Computed values

dissociation of SiBr3I* into SiBr2I* and Br* on the Si-terminated HfSi(210) surface (lattice parameters b < c < a) by harmonic transition-state theory on RPBE//rev-vdW-DF2 (remark: a lower path, on which other bonds change too, may exist; the barrier may be too low, as DFT didn't follow the whole path; it probably has a faster way to split) => log10 of the backward rate constant in s⁻¹ (300 °C, per site at unit coverages) 1.5, log10 of the reaction probability per collision from the gas (300 °C) 0.0
the reaction Ti(cyclo[CCHCHCHCH])* → Ti* + cyclo[CCHCHCHCH]* on Al-terminated γ-TiAl(110) precovered with 15.3 Al per nm², 1.37 nm² cell by harmonic transition-state theory on rev-vdW-DF2 (remark: this method missed its lab check on clean surfaces' barriers; the barrier may be far too high, as the path may not begin at the reactant's lowest pose; only an estimate, as no saddle converged) => log10 of the backward rate constant in s⁻¹ (300 °C, per site at unit coverages) 11.1
CoCl2(ads) → CoCl(ads) + Cl(ads) over Cl-precovered (8.5 per nm²) Co/Si-terminated CoSi(100), lateral cell area: 1.17 nm² by harmonic transition-state theory on rev-vdW-DF2 (remark: this method missed its lab check on clean surfaces' barriers; the surface itself rearranges; the layer rearranges into a higher form than its reference, and a lower one may exist; an adsorbed state may be short-lived; the barrier may be too high, as the path starts above the reactants' lowest state; the products may have a lower form, or attract; only an estimate, as no saddle converged) => log10 of the backward rate constant in s⁻¹ (300 °C, per site at unit coverages) 7.9
the reaction SiHCl3* → SiHCl2* + Cl* on Si-terminated CoSi2(111) precovered with 6.3 CH2CHCH2 per nm², 1.12 nm² cell by harmonic transition-state theory on rev-vdW-DF2 (remark: this method missed its lab check on clean surfaces' barriers; the surface itself rearranges; the layer rearranges into a higher form than its reference, and a lower one may exist; an adsorbed state may be short-lived; the search may have missed a lower arrangement of the layer; the barrier may be too low, as DFT didn't follow the whole path) => log10 of the backward rate constant in s⁻¹ (300 °C, per site at unit coverages) -6.0
the reaction Hf(CH3)2Cp2* + H* → Hf(CH3)2(Cp)* + CpH* on Hf/N-terminated HfN(100) by harmonic transition-state theory on RPBE//rev-vdW-DF2 (remark: the saddle is only one stage's, and another may be higher; DFT didn't follow the whole path) => log10 of the backward rate constant in s⁻¹ (300 °C, per site at unit coverages) -11.4
SiF4(ads) → SiF3(ads) + F(ads) on tetragonal WSi2(112) (Si termination, Si precoverage 14.5 nm⁻²), lateral cell area: 1.24 nm² by harmonic transition-state theory on rev-vdW-DF2 (remark: this method missed its lab check on clean surfaces' barriers; the surface itself rearranges; an adsorbed state may be short-lived; the barrier may be far too high, as the path may not begin at the reactant's lowest pose; the search may have missed a lower arrangement of the layer; DFT didn't follow the whole path) => log10 of the backward rate constant in s⁻¹ (300 °C, per site at unit coverages) -2.8
Si2H6* → SiH3SiH2* + H* on Ni/Si-terminated NiSi(111) with 1.7 preadsorbed CH2CHCH2 per nm², lateral cell area: 1.16 nm² by harmonic transition-state theory on r²SCAN+rVV10//rev-vdW-DF2 (remark: the same calculation in rev-vdW-DF2 missed its lab check on clean surfaces' barriers) => log10 of the backward rate constant in s⁻¹ (300 °C, per site at unit coverages) 0.6, log10 of the reaction probability per collision from the gas (300 °C, if the layer doesn't block it) 0.0
the reaction Al(CH3)* → Al* + CH3* on Al-terminated Al3Ti(110) precovered with 10.7 C per nm², 1.4 nm² cell by harmonic transition-state theory on RPBE//rev-vdW-DF2 (remark: the surface itself rearranges; the layer rearranges into a lower form than its reference; the layer has a lower arrangement that the search missed; the saddle has no imaginary mode on a rigid slab; may include a further rebuilding of the surface) => log10 of the backward rate constant in s⁻¹ (300 °C, per site at unit coverages) 6.4
the reaction cyclo[CH(SiI)CHCHCHCH]* → (Cp)* + SiI* on Si-terminated Mo5Si3(110) by harmonic transition-state theory on optB88-vdW//rev-vdW-DF2 (remark: the same calculation in rev-vdW-DF2 missed its lab check on barriers; the barrier may be far too high, as the path may not begin at the reactant's lowest pose) => log10 of the backward rate constant in s⁻¹ (300 °C, per site at unit coverages) 9.9
the reaction SiH4* → SiH3* + H* on Si-terminated NbSi2(10-12) precovered with 16.9 Nb per nm², 1.53 nm² cell by harmonic transition-state theory on optB88-vdW//rev-vdW-DF2 (remark: the same calculation in rev-vdW-DF2 missed its lab check on clean surfaces' barriers; the surface itself rearranges; the layer rearranges into a lower form than its reference; an adsorbed state may be short-lived; counts from the reactant's rearranged layer; the layer is metastable) => log10 of the backward rate constant in s⁻¹ (300 °C, per site at unit coverages) 7.0
elementary step Pt(CH3)2(CO)2* + H* → Pt(CH3)(CO)2* + CH4* on Pt(111) by harmonic transition-state theory on optB88-vdW//rev-vdW-DF2 (remark: the same calculation in rev-vdW-DF2 missed its lab check on barriers; a ligand is bound by another atom than usual) => log10 of the backward rate constant in s⁻¹ (300 °C, per site at unit coverages) 3.0
dissociation of adsorbed H2O into adsorbed OH and H on Ir(111) with 1.9 preadsorbed Cp ligands per nm², lateral cell area: 1.61 nm² by harmonic transition-state theory on rev-vdW-DF2 (remark: this method missed its lab check on clean surfaces' barriers; the layer has a lower arrangement that the search missed; counts from the reactant's rearranged layer; the top may be too high, as its layer is in a higher form than the reactant's) => log10 of the backward rate constant in s⁻¹ (300 °C, per site at unit coverages) 6.5, log10 of the reaction probability per collision from the gas (300 °C, if the layer doesn't block it) -5.2
decomposition of CH2C(O)CHCCH* to CH2CCHCCH* + O* on the Al/Ir termination of IrAl(110) in the presence of preadsorbed aluminum (11.7 atoms/nm²), lateral cell area: 1.02 nm² by harmonic transition-state theory on RPBE//rev-vdW-DF2 (remark: the surface itself rearranges; an adsorbed state may be short-lived) => log10 of the backward rate constant in s⁻¹ (300 °C, per site at unit coverages) -2.7
surface step SiH4* + Cl* → SiH3* + HCl* on an Ru(0001) slab carrying 5.9 preadsorbed Cl atoms per nm², lateral cell area: 1.02 nm² by harmonic transition-state theory on rev-vdW-DF2 (remark: this method missed its lab check on clean surfaces' barriers; may be too fast, as any rise to the separated fragments isn't counted) => log10 of the backward rate constant in s⁻¹ (300 °C, per site at unit coverages) 4.1
the reaction SiH2Cl2* → SiH2Cl* + Cl* on Si-terminated TaSi2(10-12) precovered with 7.9 Br per nm², 1.53 nm² cell by harmonic transition-state theory on RPBE//rev-vdW-DF2 (remark: the surface itself rearranges; the layer rearranges into a lower form than its reference; the layer rearranges into a higher form than its reference, and a lower one may exist; an adsorbed state may be short-lived; the layer has a lower arrangement that the search missed; may include a further rebuilding of the surface; only an estimate, as no saddle converged) => log10 of the backward rate constant in s⁻¹ (300 °C, per site at unit coverages) -0.3
surface reaction MoOCl4_ads → MoCl4_ads + O_ads on Mo(110) with 10.7 × 10¹⁴ cm⁻² of preadsorbed CO, lateral cell area: 1.12 nm² by harmonic transition-state theory on rev-vdW-DF2 (remark: this method missed its lab check on clean surfaces' barriers; it may split as it lands; a ligand has nearly left the adsorbed molecule; the layer rearranges into a higher form than its reference, and a lower one may exist; only an estimate, as no saddle converged) => log10 of the backward rate constant in s⁻¹ (300 °C, per site at unit coverages) -2.2